formula  case  method  remark  result
amorphous Ga-Zn-O with Ga:Zn = 2:1  Zn atom (neighbours O at 1.94, 1.99, 2.02 and 2.02 Å; nearest metal Zn at 2.89 Å; 4.64 Å from the defect) at an O vacancy (charge +1; the missing O was bonded to 2 Ga and 1 Zn; nearest metals Ga at 1.5 Å, Zn at 2.3 Å, Ga at 2.4 Å, Ga at 3.0 Å and Ga at 3.1 Å)  LAK on r2SCAN geometries  a learned potential made the glass; this form is never the stable one in HSE06  s-orbital spin population in the atom's PAW sphere 0.003 electrons; n_p↑ − n_p↓ within the atomic PAW sphere 0.002 electrons; n_d↑ − n_d↓ in the atom's PAW sphere 0.002 electrons
amorphous InGaZnO4  In atom (neighbours O at 2.06, 2.13, 2.17, 2.19, 2.21 and 2.43 Å; nearest metal Ga at 3.02 Å; 4.19 Å from the defect) at an O vacancy (charge +1; the missing O was bonded to 1 Ga and 3 Zn; nearest metals Ga at 1.6 Å, Zn at 2.0 Å, Zn at 2.7 Å, Zn at 2.8 Å and Ga at 3.6 Å)  HSE06 on r2SCAN geometries  a learned potential made the glass; this form is never the stable one in HSE06  s-orbital spin population in the atom's PAW sphere 0.001 electrons; n_p↑ − n_p↓ within the atomic PAW sphere 0.000 electrons; n_d↑ − n_d↓ in the atom's PAW sphere 0.000 electrons
amorphous In-Ga-Zn-O (In:Ga:Zn = 2:1:3)  Zn atom (neighbours O at 1.89, 1.95 and 1.99 Å; nearest metal In at 2.80 Å; 1.53 Å from the defect) at an O vacancy (charge +1; the missing O was bonded to 1 In and 2 Zn; nearest metals Zn at 1.5 Å, In at 2.0 Å, Zn at 2.6 Å, Zn at 3.3 Å and Zn at 3.4 Å)  HSE06 on r2SCAN geometries  a learned potential made the glass; it may ionize in a larger cell; this form is never the stable one in HSE06  s-orbital spin population in the atom's PAW sphere 0.017 electrons; n_p↑ − n_p↓ within the atomic PAW sphere 0.024 electrons; n_d↑ − n_d↓ in the atom's PAW sphere 0.016 electrons
amorphous In-Ga-O with In:Ga = 1:2  In atom (neighbours O at 2.13, 2.17, 2.18, 2.26, 2.26 and 2.38 Å; nearest metal Ga at 3.31 Å; 4.84 Å from the defect) at an O vacancy holding one H (charge 0; as H on metal; the missing O was bonded to 1 In and 2 Ga; nearest metals Ga at 1.6 Å, Ga at 1.7 Å, In at 2.9 Å, Ga at 3.1 Å and Ga at 3.2 Å)  r2SCAN  a learned potential made the glass; this form is never the stable one in HSE06  s-orbital spin population in the atom's PAW sphere 0.003 electrons; n_p↑ − n_p↓ within the atomic PAW sphere 0.002 electrons; n_d↑ − n_d↓ in the atom's PAW sphere 0.001 electrons
amorphous Ga-Zn-O with Ga:Zn = 1:5  O atom (neighbours Zn at 1.98 Å (which has 4 O), Zn at 2.04 Å (3 O), Zn at 2.06 Å (4 O), Zn at 2.09 Å (4 O); 3.1 Å from the defect) at an O vacancy holding one H (charge 0; as H on metal; the missing O was bonded to 2 Ga and 1 Zn; nearest metals Ga at 1.9 Å, Ga at 2.0 Å, Ga at 2.5 Å, Zn at 2.5 Å and Zn at 3.1 Å)  HSE06 on r2SCAN geometries  a learned potential made the glass; this form is never the stable one in HSE06  s-orbital spin population in the atom's PAW sphere 0.011 electrons; n_p↑ − n_p↓ within the atomic PAW sphere 0.131 electrons
amorphous Ga-Zn-O with Ga:Zn = 1:2  O atom (neighbours Ga at 1.82 Å (which has 3 O), Zn at 1.95 Å (5 O), Zn at 1.96 Å (4 O); 3.78 Å from the defect) at interstitial H (charge 0; as a hydroxyl; nearest metals Ga at 2.4 Å, Zn at 2.5 Å, Ga at 2.6 Å, Zn at 2.7 Å and Zn at 2.8 Å)  LAK on r2SCAN geometries  a learned potential made the glass; this form is never the stable one in HSE06  s-orbital spin population in the atom's PAW sphere 0.008 electrons; n_p↑ − n_p↓ within the atomic PAW sphere 0.071 electrons
am-Ga2O3  H atom (neighbours Ga at 1.55 Å (which has 4 O); nearest O at 2.61 and 2.65 Å) at an O vacancy holding one H (charge 0; as H on metal; the missing O was bonded to 3 Ga; nearest metals Ga at 1.7 Å, Ga at 1.9 Å, Ga at 2.5 Å, Ga at 3.3 Å and Ga at 3.3 Å)  r2SCAN  a learned potential made the glass; this form is never the stable one in HSE06  s-orbital spin population in the atom's PAW sphere 0.029 electrons
amorphous Ga-Zn-O with Ga:Zn = 1:1  Zn atom (neighbours O at 1.90, 1.98 and 1.99 Å; nearest metal Zn at 2.91 Å; 1.93 Å from the defect) with the most spin in its sphere at an O vacancy (charge +1; the missing O was bonded to 1 Ga and 2 Zn; nearest metals Ga at 1.6 Å, Zn at 1.9 Å, Zn at 1.9 Å, Zn at 3.4 Å and Zn at 3.5 Å)  r2SCAN  a learned potential made the glass; this form is never the stable one in HSE06  s-orbital spin population in the atom's PAW sphere 0.053 electrons; n_p↑ − n_p↓ within the atomic PAW sphere 0.052 electrons; n_d↑ − n_d↓ in the atom's PAW sphere 0.005 electrons
amorphous In-Ga-O with In:Ga = 3:1  H atom (neighbours In at 1.87 Å (which has 5 O), In at 1.92 Å (5 O); nearest O at 2.31 and 2.58 Å) at an O vacancy holding one H (charge 0; as H on metal; the missing O was bonded to 4 In; nearest metals In at 1.9 Å, In at 2.0 Å, In at 2.4 Å, In at 3.8 Å and In at 3.8 Å)  r2SCAN  a learned potential made the glass; it may ionize in a larger cell; this form is never the stable one in HSE06  s-orbital spin population in the atom's PAW sphere 0.007 electrons
amorphous In-Ga-Zn oxide (In:Ga:Zn = 1:3:6)  Zn atom (neighbours O at 1.96, 2.01, 2.15, 2.20 and 2.41 Å; H at 1.81 Å; nearest metal Zn at 2.82 Å; 1.81 Å from the defect) at interstitial H (charge 0; as H on metal; nearest metals Zn at 1.8 Å, Zn at 1.8 Å, Ga at 2.9 Å, Ga at 2.9 Å and Zn at 3.2 Å)  LAK on r2SCAN geometries  a learned potential made the glass; the structure isn't a minimum in HSE06; this form is never the stable one in HSE06  s-orbital spin population in the atom's PAW sphere -0.004 electrons; n_p↑ − n_p↓ within the atomic PAW sphere 0.009 electrons; n_d↑ − n_d↓ in the atom's PAW sphere 0.050 electrons
amorphous In-Zn oxide (In:Zn = 1:2)  Zn atom (neighbours O at 1.96, 2.00, 2.02 and 2.06 Å; H at 1.80 Å; nearest metal In at 3.01 Å; 1.8 Å from the defect) at interstitial H (charge 0; as H on metal; nearest metals Zn at 1.7 Å, Zn at 1.8 Å, Zn at 2.9 Å, In at 3.1 Å and Zn at 3.2 Å)  r2SCAN  a learned potential made the glass; this form is never the stable one in HSE06  s-orbital spin population in the atom's PAW sphere -0.008 electrons; n_p↑ − n_p↓ within the atomic PAW sphere 0.000 electrons; n_d↑ − n_d↓ in the atom's PAW sphere 0.056 electrons
amorphous In-Ga-Zn oxide (In:Ga:Zn = 3:1:2)  In atom (neighbours O at 2.10, 2.16, 2.18, 2.19 and 2.20 Å; nearest metal Ga at 2.97 Å; 2.5 Å from the defect) at an O vacancy (charge +1; the missing O was bonded to 1 In, 1 Ga and 2 Zn; nearest metals Zn at 2.1 Å, Zn at 2.1 Å, In at 2.5 Å, Ga at 2.9 Å and Ga at 3.2 Å)  r2SCAN  a learned potential made the glass; it may ionize in a larger cell; this form is never the stable one in HSE06  s-orbital spin population in the atom's PAW sphere 0.007 electrons; n_p↑ − n_p↓ within the atomic PAW sphere 0.003 electrons; n_d↑ − n_d↓ in the atom's PAW sphere 0.002 electrons
amorphous In-Zn-O with In:Zn = 1:1  In atom (neighbours O at 2.05, 2.08, 2.14, 2.19 and 2.29 Å; nearest metal Zn at 2.97 Å; 2.9 Å from the defect) at interstitial H (charge 0; as H on metal; nearest metals Zn at 1.8 Å, Zn at 1.8 Å, In at 2.9 Å, In at 3.0 Å and Zn at 3.2 Å)  HSE06 on r2SCAN geometries  a learned potential made the glass; the structure isn't a minimum in HSE06; this form is never the stable one in HSE06  s-orbital spin population in the atom's PAW sphere -0.002 electrons; n_p↑ − n_p↓ within the atomic PAW sphere -0.003 electrons; n_d↑ − n_d↓ in the atom's PAW sphere -0.001 electrons
amorphous In-Ga-Zn-O (In:Ga:Zn = 1:2:1)  Zn atom (neighbours O at 1.87, 1.93 and 1.93 Å; nearest metal Ga at 3.13 Å; 2.02 Å from the defect) at an O vacancy holding two H (charge +1; as H2; the missing O was bonded to 1 In, 1 Ga and 1 Zn; nearest metals Ga at 2.0 Å, Zn at 2.0 Å, In at 2.9 Å, Ga at 3.1 Å and Ga at 3.2 Å)  r2SCAN  a learned potential made the glass; this form is never the stable one in HSE06  s-orbital spin population in the atom's PAW sphere 0.018 electrons; n_p↑ − n_p↓ within the atomic PAW sphere 0.027 electrons; n_d↑ − n_d↓ in the atom's PAW sphere 0.012 electrons
amorphous In-Ga-Zn-O (In:Ga:Zn = 1:1:4)  H atom (neighbours Zn at 1.64 Å (which has 3 O), Zn at 1.73 Å (4 O); nearest O at 2.68 and 2.73 Å) at an O vacancy holding one H (charge 0; as H on metal; the missing O was bonded to 4 Zn; nearest metals Zn at 1.5 Å, Zn at 2.3 Å, Zn at 2.9 Å, Zn at 3.1 Å and Zn at 3.2 Å)  HSE06 on r2SCAN geometries  a learned potential made the glass; it may ionize in a larger cell; this form is never the stable one in HSE06  s-orbital spin population in the atom's PAW sphere 0.004 electrons
amorphous In-Ga-Zn-O (In:Ga:Zn = 5:1:6)  In atom (neighbours O at 2.10, 2.11, 2.18, 2.19 and 2.26 Å; nearest metal Ga at 3.17 Å; 5.65 Å from the defect) at an O vacancy (charge +1; the missing O was bonded to 1 In and 3 Zn; nearest metals In at 2.0 Å, Zn at 2.4 Å, Zn at 2.5 Å, Zn at 2.7 Å and Zn at 3.7 Å)  LAK on r2SCAN geometries  a learned potential made the glass; this form is never the stable one in HSE06  s-orbital spin population in the atom's PAW sphere 0.003 electrons; n_p↑ − n_p↓ within the atomic PAW sphere 0.003 electrons; n_d↑ − n_d↓ in the atom's PAW sphere 0.001 electrons
amorphous In-Ga-Zn-O (In:Ga:Zn = 3:1:1)  O atom (neighbours Ga at 1.88 Å (which has 4 O), In at 2.15 Å (3 O), In at 2.24 Å (5 O), In at 2.52 Å (6 O); 3.09 Å from the defect) at an O vacancy (charge +1; the missing O was bonded to 2 In and 1 Zn; nearest metals In at 1.5 Å, In at 2.5 Å, Zn at 2.7 Å, Ga at 3.2 Å and In at 3.5 Å)  HSE06 on r2SCAN geometries  a learned potential made the glass; this form is never the stable one in HSE06  s-orbital spin population in the atom's PAW sphere 0.006 electrons; n_p↑ − n_p↓ within the atomic PAW sphere 0.057 electrons
amorphous In-Zn-O with In:Zn = 5:1  In atom (neighbours O at 2.08, 2.10, 2.17, 2.21 and 2.22 Å; nearest metal Zn at 2.92 Å; 1.98 Å from the defect) at an O vacancy (charge +1; the missing O was bonded to 3 In; nearest metals In at 2.0 Å, In at 2.0 Å, In at 2.3 Å, Zn at 3.4 Å and Zn at 3.5 Å)  LAK on r2SCAN geometries  a learned potential made the glass; it may ionize in a larger cell; this form is never the stable one in HSE06  s-orbital spin population in the atom's PAW sphere 0.007 electrons; n_p↑ − n_p↓ within the atomic PAW sphere 0.004 electrons; n_d↑ − n_d↓ in the atom's PAW sphere 0.005 electrons
amorphous In-Ga-O with In:Ga = 1:5  In atom (neighbours O at 2.09, 2.13, 2.16 and 2.20 Å; nearest metal Ga at 3.25 Å; 1.96 Å from the defect) with the most spin in its sphere at an O vacancy (charge +1; the missing O was bonded to 1 In and 2 Ga; nearest metals Ga at 1.8 Å, In at 2.0 Å, Ga at 2.5 Å, Ga at 3.4 Å and Ga at 3.5 Å)  LAK on r2SCAN geometries  a learned potential made the glass  s-orbital spin population in the atom's PAW sphere 0.127 electrons; n_p↑ − n_p↓ within the atomic PAW sphere 0.066 electrons; n_d↑ − n_d↓ in the atom's PAW sphere 0.008 electrons
amorphous In-Ga-Zn oxide (In:Ga:Zn = 5:1:3)  H atom (neighbours In at 1.84 Å (which has 4 O), In at 1.91 Å (5 O); nearest O at 2.52 and 2.77 Å) at an O vacancy holding one H (charge 0; as H on metal; the missing O was bonded to 2 In, 1 Ga and 1 Zn; nearest metals In at 2.0 Å, In at 2.0 Å, In at 2.6 Å, In at 3.3 Å and Ga at 3.5 Å)  LAK on r2SCAN geometries  a learned potential made the glass; the structure isn't a minimum in HSE06; it may ionize in a larger cell; this form is never the stable one in HSE06  s-orbital spin population in the atom's PAW sphere 0.008 electrons
amorphous In-Ga-Zn oxide (In:Ga:Zn = 4:2:3)  Ga atom (neighbours O at 1.81, 1.82, 1.85 and 1.89 Å; nearest metal Ga at 2.99 Å; 2.25 Å from the defect) at interstitial H (charge 0; as H on metal; nearest metals In at 2.0 Å, In at 2.2 Å, Ga at 2.3 Å, In at 2.5 Å and In at 3.3 Å)  HSE06 on r2SCAN geometries  a learned potential made the glass; this form is never the stable one in HSE06  s-orbital spin population in the atom's PAW sphere -0.002 electrons; n_p↑ − n_p↓ within the atomic PAW sphere -0.005 electrons; n_d↑ − n_d↓ in the atom's PAW sphere -0.001 electrons
amorphous In-Ga-Zn-O (In:Ga:Zn = 2:3:1)  O atom (neighbours Ga at 1.86 Å (which has 4 O), Ga at 1.91 Å (3 O), In at 2.13 Å (5 O); 2.87 Å from the defect) at an O vacancy (charge +1; the missing O was bonded to 2 Ga and 1 Zn; nearest metals Ga at 1.8 Å, Zn at 2.0 Å, In at 2.5 Å, Ga at 3.0 Å and Zn at 3.2 Å)  r2SCAN  a learned potential made the glass; it may ionize in a larger cell; this form is never the stable one in HSE06  s-orbital spin population in the atom's PAW sphere 0.011 electrons; n_p↑ − n_p↓ within the atomic PAW sphere 0.043 electrons
amorphous In-Ga-Zn oxide (In:Ga:Zn = 4:1:1)  O atom (neighbours Zn at 2.08 Å (which has 4 O), In at 2.11 Å (6 O), In at 2.16 Å (5 O), Zn at 2.38 Å (5 O); 2.33 Å from the defect) at interstitial H (charge 0; as H on metal; nearest metals Zn at 1.7 Å, In at 2.5 Å, In at 2.7 Å, Zn at 2.9 Å and In at 3.1 Å)  LAK on r2SCAN geometries  a learned potential made the glass; the structure isn't a minimum in HSE06; this form is never the stable one in HSE06  s-orbital spin population in the atom's PAW sphere 0.006 electrons; n_p↑ − n_p↓ within the atomic PAW sphere 0.154 electrons
amorphous In-Ga-Zn-O (In:Ga:Zn = 2:1:2)  In atom (neighbours O at 2.07, 2.12, 2.13, 2.15 and 2.21 Å; nearest metal Ga at 3.16 Å; 6.45 Å from the defect) at an O vacancy holding one H (charge 0; as H on metal; the missing O was bonded to 1 In, 1 Ga and 1 Zn; nearest metals Ga at 1.8 Å, Zn at 1.9 Å, In at 2.7 Å, Zn at 3.0 Å and Zn at 3.3 Å)  r2SCAN  a learned potential made the glass; it may ionize in a larger cell; this form is never the stable one in HSE06  s-orbital spin population in the atom's PAW sphere 0.005 electrons; n_p↑ − n_p↓ within the atomic PAW sphere 0.004 electrons; n_d↑ − n_d↓ in the atom's PAW sphere 0.001 electrons